Computed values

Formula; System; Theory; Remark; Result
elementary step CH₃CH* + * → CH₃* + CH* on Ir(211); -; RPBE//rev-vdW-DF2; -; activation energy from the adsorbed reactant 1.07 eV
the reaction CH3NH2* → CH3* + NH2* on Mo/N-terminated β-Mo2N(001); -; RPBE//rev-vdW-DF2; -; "activation energy from the adsorbed reactant 2.33 eV; apparent activation energy relative to the gas-phase reactant 1.58 eV"
SiCl₂CH₂CHCH₂* → CH₂CHCH₂* + SiCl₂* reaction on nickel-terminated δ-Ni₂Si(100) (axes b < a < c); -; r²SCAN+rVV10//rev-vdW-DF2; the same calculation in rev-vdW-DF2 missed its lab check; activation energy from the adsorbed reactant 1.04 eV
Mo(C₆H₆)* → Mo* + C₆H₆* on the Mo(110) surface; -; rev-vdW-DF2; this method missed its lab check; activation energy from the adsorbed reactant 0.38 eV
reaction Ti(N(CH3)2)2Cl2* → Ti(N(CH3)2)2Cl* + Cl* on Si-terminated C54-TiSi2(111); -; RPBE//rev-vdW-DF2; the reactant is unbound in this method, so this means little; activation energy from the adsorbed reactant 0.91 eV
the reaction CH3CH2CH3* → CH3CHCH3* + H* on Al-terminated γ-TiAl(110); -; rev-vdW-DF2; this method missed its lab check; "activation energy from the adsorbed reactant 1.47 eV; apparent activation energy relative to the gas-phase reactant 1.20 eV"
MoOI₃* → MoI₃* + O* on the Si-terminated (10-11) surface of hexagonal MoSi₂; -; RPBE//rev-vdW-DF2; "the surface itself rearranges; the saddle has no imaginary mode on a rigid slab"; activation energy from the adsorbed reactant 0.44 eV
surface dissociation step CH₃C(CH₃)O* + * → CH₃C(CH₂)O* + H* on N/Ti-terminated TiN(100); -; RPBE//rev-vdW-DF2; -; "activation energy from the adsorbed reactant 0.91 eV; apparent activation energy relative to the gas-phase reactant 0.93 eV"
the reaction CH2CH* → CH2C* + H* on Pt(111); -; rev-vdW-DF2; this method missed its lab check; activation energy from the adsorbed reactant 0.48 eV
the reaction AlHCl2* → AlCl2* + H* on Rh(111); -; RPBE//rev-vdW-DF2; -; "activation energy from the adsorbed reactant 0.03 eV; apparent activation energy relative to the gas-phase reactant -1.91 eV"
the reaction Al(CH3CH(CH2)CH3)* → Al* + CH3CH(CH2)CH3* on Al-terminated Al3Ta(110); -; rev-vdW-DF2; this method missed its lab check; activation energy from the adsorbed reactant 0.61 eV
scission of COH* into CO* and H* on the (011) face of IrSi terminated by Si (axes b < a < c); -; rev-vdW-DF2; this method missed its lab check; activation energy from the adsorbed reactant 0.58 eV
elementary step *SiH₂OC(CH₃)(CHC(CH₃)(O)) → *acac + *SiH₂ over RuSi(110) (CsCl-type, Ru/Si-terminated); acac: acetylacetonate; optB88-vdW//rev-vdW-DF2; the same calculation in rev-vdW-DF2 missed its lab check; activation energy from the adsorbed reactant 1.04 eV
the reaction SiCl3OC(CH3)(CHC(CH3)(O))* → SiCl2OC(CH3)(CHC(CH3)(O))* + Cl* on Si-terminated NiSi2(111); -; optB88-vdW//rev-vdW-DF2; "the same calculation in rev-vdW-DF2 missed its lab check; a lower, chelated state may have been missed"; activation energy from the adsorbed reactant 0.95 eV
CH₂C(O)CHC(CH₂)O* dissociation into CH₂CCHC(CH₂)O* + O* on ScSi(010) (Sc/Si termination, c < a < b setting); -; rev-vdW-DF2; this method missed its lab check; activation energy from the adsorbed reactant 1.64 eV
surface dissociation step SiClF* + * → SiCl* + F* on Ni/Si-terminated NiSi(111); -; r²SCAN+rVV10//rev-vdW-DF2; "the same calculation in rev-vdW-DF2 missed its lab check; the surface itself rearranges"; activation energy from the adsorbed reactant 0.34 eV